Simulation summary

At the evGW@r2SCAN level, Cl5N2P (space group P1, no. 1) (at 1.5 GPa) shows a calculated direct gap Eg,dir of 7.364 eV.

According to HSE06+D3, C6H3Cl3 (space group C2/c) (at 3 GPa) has a calculated direct gap Eg,dir of 4.337 eV and a harmonic average of the effective mass of holes over crystal directions of 1.465 m₀.

At the evGW0@r2SCAN level, O7TaY3 (space group Cmcm, no. 63) (+2.25% shear strain between [001] and [100]) shows a calculated direct gap Eg,dir of 5.898 eV.

According to HSE06+D3, Al3Ga5Se7Te (space group P3m1, no. 156) (-2.25% biaxial strain in the (0001) plane) has a calculated direct gap Eg,dir of 1.413 eV, an E_strained − E_unstrained of 9.777 meV/atom and a mean biaxial stress (tension positive) of -2.818 GPa.

According to PBEsol, ordered Cd0.8Zn0.2S (space group I-4m2, no. 119) (-0.8% biaxial strain in the (001) plane) has a calculated direct gap Eg,dir of 1.111 eV.

According to GW (G0W0 from r2SCAN), F5GeK2NaO (space group I4mm, no. 107) (+1.5% biaxial strain in the (110) plane) has a calculated direct gap Eg,dir of 7.223 eV.

At the HSE06 level, La3NbO7 (space group Cmcm, no. 63) shows a calculated direct gap Eg,dir of 4.612 eV.

According to HSE12s, AlIn5P4Sb2 (space group Cm, no. 8) has a calculated direct gap Eg,dir of 0.640 eV.

At the PBEsol level, CdPb3Se2Te2 (space group R-3m, no. 166) (-1.5% biaxial strain in the (11-20) plane) shows a calculated direct gap Eg,dir of 0.658 eV.

According to evGW@r2SCAN, C4H8N2O2Se (space group P-1, no. 2) has a calculated direct gap Eg,dir of 5.836 eV.

At the HSEsol level, AgAlS4Si (space group C2, no. 5) shows a calculated direct gap Eg,dir of 3.188 eV.

According to PBE0, CuAu-ordered copper indium sulfide (space group P-4m2, no. 115) (+1.6% biaxial strain in the (001) plane, other dimensions held) has a calculated direct gap Eg,dir of 1.156 eV and a median optical transition energy E_med of 5.736 eV. As measured, unstrained CuInS2 (tetragonal, I-42d) has a band gap of 1.5 eV (direct).